Crystal & Space group & System & Functional & Result & lab value \\
\hline
SrTaSO$_7$ & Aea2, No. 41 & - & DFT-r2SCAN & crystal density 4.94 g/cm³; E$_{hull}$ (compound itself excluded from the hull) 75 meV atom⁻¹; cohesion energy 5.72 eV atom⁻¹ & - \\
Ca$_3$Ti$_3$Cu$_4$ & Imma, No. 74 & - & DFT-r2SCAN & crystal density 4.08 g/cm³; E$_{hull}$ (compound itself excluded from the hull) 20 meV atom⁻¹; cohesion energy 3.68 eV atom⁻¹; density of states at the Fermi energy 0.55 per eV per atom & - \\
Mn$_7$Co$_9$B$_4$ & Cmmm, No. 65 & - & DFT-r2SCAN & crystal density 7.69 g/cm³; E$_{hull}$ (compound itself excluded from the hull) 99 meV atom⁻¹; cohesion energy 4.69 eV atom⁻¹; density of states at the Fermi energy 0.61 per eV per atom & - \\
Ni5B3 & C2 & - & DFT-r2SCAN & crystal density 8.02 g/cm³; E$_{hull}$ (compound itself excluded from the hull) 4 meV atom⁻¹; cohesion energy 5.51 eV atom⁻¹; density of states at the Fermi energy 0.50 per eV per atom & - \\
LaRhB & P2$_1$/c, No. 14 & - & DFT-r2SCAN & crystal density 7.36 g/cm³; E$_{hull}$ (compound itself excluded from the hull) 72 meV atom⁻¹; cohesion energy 5.87 eV atom⁻¹; density of states at the Fermi energy 0.25 per eV per atom & - \\
Ni$_4$Si$_3$ & Pnma, No. 62 & spin-paired calculation & DFT-r2SCAN & crystal density 6.62 g/cm³; cohesion energy 5.13 eV atom⁻¹; density of states at the Fermi energy 0.456 per eV per atom & - \\
Ba$_2$Nb$_2$O$_5$ & Cmcm, No. 63 & - & DFT-r2SCAN & crystal density 6.61 g/cm³; E$_{hull}$ (compound itself excluded from the hull) 32 meV atom⁻¹; cohesion energy 6.34 eV atom⁻¹; density of states at the Fermi energy 0.26 per eV per atom & - \\
CoHfSnO$_6$ & P6$_3$22, No. 182 & - & r2SCAN+U+rVV10 & crystal density 7.55 g/cm³; E$_{hull}$ (compound itself excluded from the hull) 220 meV atom⁻¹ & - \\
AgMo3O6(PO4)2 & P21/m & - & r2SCAN+U & crystal density 4.41 g/cm³; E$_{hull}$ (compound itself excluded from the hull) 4 meV atom⁻¹ & - \\
rock-salt ScN & Fm-3m & - & DFT-r2SCAN & crystal density 4.30 g/cm³; E$_{hull}$ (compound itself excluded from the hull) -280 meV atom⁻¹; cohesion energy 6.59 eV atom⁻¹ & density = 4.21 g/cm³ (B1), cohesive energy = 6.7 eV per atom (rock-salt) \\
Y$_2$Co$_2$Se$_5$ & C2/m, No. 12 & - & r2SCAN+rVV10 & crystal density 5.89 g/cm³; E$_{hull}$ (compound itself excluded from the hull) 139 meV atom⁻¹; cohesion energy 4.79 eV atom⁻¹; density of states at the Fermi energy 0.08 per eV per atom & - \\
Y$_4$AgGa$_3$ & P$\bar{1}$, No. 2 & - & DFT-r2SCAN & crystal density 5.78 g/cm³; E$_{hull}$ (compound itself excluded from the hull) 26 meV atom⁻¹; cohesion energy 4.11 eV atom⁻¹; density of states at the Fermi energy 0.57 per eV per atom & - \\
Li$_4$O(O$_2$) & C2/m, No. 12 & - & DFT-r2SCAN & crystal density 2.15 g/cm³; E$_{hull}$ (compound itself excluded from the hull) 62 meV atom⁻¹; cohesion energy 3.78 eV atom⁻¹ & - \\
niobium monoxide & Pm$\bar{3}$m, No. 221 & - & DFT-r2SCAN & crystal density 7.23 g/cm³; E$_{hull}$ (compound itself excluded from the hull) -51 meV atom⁻¹; cohesion energy 6.85 eV atom⁻¹; density of states at the Fermi energy 0.35 per eV per atom & density = 7.3 g/cm³ (cubic, theoretical density), cohesive energy = 7.3 eV per atom (heat of atomization of crystalline solid) \\
WMoO$_5$ & P2$_1$, No. 4 & - & r2SCAN+rVV10 & crystal density 7.40 g/cm³; E$_{hull}$ (compound itself excluded from the hull) 20 meV atom⁻¹; cohesion energy 6.33 eV atom⁻¹; density of states at the Fermi energy 0.11 per eV per atom & - \\
CaIn$_2$O$_2$ & P2$_1$/c, No. 14 & - & DFT-r2SCAN & crystal density 5.69 g/cm³; E$_{hull}$ (compound itself excluded from the hull) 58 meV atom⁻¹; cohesion energy 4.37 eV atom⁻¹; density of states at the Fermi energy 0.16 per eV per atom & - \\
V2Au3P3 & P21/m & - & r2SCAN+rVV10 & crystal density 10.75 g/cm³; E$_{hull}$ (compound itself excluded from the hull) 97 meV atom⁻¹; cohesion energy 4.39 eV atom⁻¹; density of states at the Fermi energy 0.32 per eV per atom & - \\
Pt$_2$TiGe & I4/mmm, No. 139 & - & DFT-r2SCAN & crystal density 13.67 g/cm³; cohesion energy 5.69 eV atom⁻¹; density of states at the Fermi energy 0.294 per eV per atom & - \\
actinium oxide & P$\bar{3}$m1, No. 164 & - & DFT-r2SCAN & crystal density 9.09 g/cm³; cohesion energy 6.71 eV atom⁻¹ & density = 9.19 g/cm³ (hexagonal, 293 K) \\
Mg5B4 & Pmmm & no spin & DFT-r2SCAN & crystal density 2.19 g/cm³; cohesion energy 3.80 eV atom⁻¹; density of states at the Fermi energy 0.27 per eV per atom & - \\
Pr2CoO4 & Cmce & - & r2SCAN+U & crystal density 7.05 g/cm³; E$_{hull}$ (compound itself excluded from the hull) 20 meV atom⁻¹ & - \\
Nb2Si & I4/mcm & - & DFT-r2SCAN & crystal density 7.26 g/cm³; E$_{hull}$ (compound itself excluded from the hull) 25 meV atom⁻¹; cohesion energy 6.47 eV atom⁻¹; density of states at the Fermi energy 0.60 per eV per atom & - \\
post-aragonite CaCO3 & Pmmn & - & DFT-r2SCAN & crystal density 3.16 g/cm³; E$_{hull}$ (compound itself excluded from the hull) 139 meV atom⁻¹; cohesion energy 5.94 eV atom⁻¹ & CaCO3 (R-3c): cohesive energy = 2849.3 kJ/mol (298 K, enthalpy of atomisation at 298.15 K); CaCO3 (calcite, R-3c): density = 2.7 g/cm³ \\
Sr$_3$Al$_2$N$_4$ & Pnma, No. 62 & - & DFT-r2SCAN & crystal density 4.40 g/cm³; cohesion energy 4.73 eV atom⁻¹ & Sr3Al2N4 (orthorhombic): density = 4.38 g/cm³ (single crystal, calculated from lattice parameters) \\
Y2NiSnSe6 & Pmc21 & - & r2SCAN+rVV10 & crystal density 5.39 g/cm³; E$_{hull}$ (compound itself excluded from the hull) 123 meV atom⁻¹; cohesion energy 4.51 eV atom⁻¹ & - \\
CrOsO$_4$ & Pnc2, No. 30 & - & r2SCAN+U & crystal density 8.26 g/cm³; E$_{hull}$ (compound itself excluded from the hull) 20 meV atom⁻¹ & - \\
WPt & Pmma, No. 51 & - & DFT-r2SCAN & crystal density 20.63 g/cm³; E$_{hull}$ (compound itself excluded from the hull) 18 meV atom⁻¹; cohesion energy 7.07 eV atom⁻¹; density of states at the Fermi energy 0.60 per eV per atom & - \\
Mg$_2$CoNi$_3$ & R$\bar{3}$m, No. 166 & - & DFT-r2SCAN & crystal density 6.02 g/cm³; E$_{hull}$ (compound itself excluded from the hull) 21 meV atom⁻¹; cohesion energy 3.80 eV atom⁻¹; density of states at the Fermi energy 0.74 per eV per atom & - \\
NiBe$_3$O & P$\bar{4}$m2, No. 115 & - & DFT-r2SCAN & crystal density 4.29 g/cm³; E$_{hull}$ (compound itself excluded from the hull) 60 meV atom⁻¹; cohesion energy 5.12 eV atom⁻¹; density of states at the Fermi energy 0.22 per eV per atom & - \\
ScPt & R$\bar{3}$m, No. 166 & - & DFT-r2SCAN & crystal density 10.30 g/cm³; E$_{hull}$ (compound itself excluded from the hull) 313 meV atom⁻¹; cohesion energy 5.86 eV atom⁻¹; density of states at the Fermi energy 0.52 per eV per atom & - \\
MgIn & I41/a & - & DFT-r2SCAN & crystal density 4.83 g/cm³; cohesion energy 2.15 eV atom⁻¹; density of states at the Fermi energy 0.326 per eV per atom & - \\
YGa3Ge & C2/m & - & DFT-r2SCAN & crystal density 5.98 g/cm³; E$_{hull}$ (compound itself excluded from the hull) 29 meV atom⁻¹; cohesion energy 3.75 eV atom⁻¹; density of states at the Fermi energy 0.26 per eV per atom & - \\